Calculated properties

LDA run on cubic Y-Sc-Ni-Bi compound Y3ScNi4Bi4 in No. 215 (remark: doubtful: it includes the strain energy of another functional's geometry) finished: alloy formation enthalpy from the F-43m parent compounds YNiBi and ScNiBi = 10.68 meV/atom